gaseous ICl2, name: iodine dichloride by ωB97X-D3(BJ) => Hirshfeld charge on the I atom 0.33 e, Hirshfeld charge on each Cl atom -0.17 e, Hirshfeld spin population on the I atom 0.48, Hirshfeld spin population on each Cl atom 0.26
gaseous HI, name: hydrogen iodide by ωB97X-D3(BJ) => Hirshfeld charge on the I atom -0.07 e, Hirshfeld charge on the H atom 0.07 e
gaseous C6H5I, name: iodobenzene by ωB97X-D3(BJ) => Hirshfeld charge on the I atom 0.03 e, Hirshfeld charge on the C atom that bears no H -0.06 e, Hirshfeld charge on each CH group 0.00 e
gaseous IF⁺, doublet, cation of: iodine monofluoride by ωB97X-D3(BJ) => Hirshfeld charge on the I atom 1.02 e, Hirshfeld charge on the F atom -0.02 e, Hirshfeld spin population on the I atom 0.89, Hirshfeld spin population on the F atom 0.11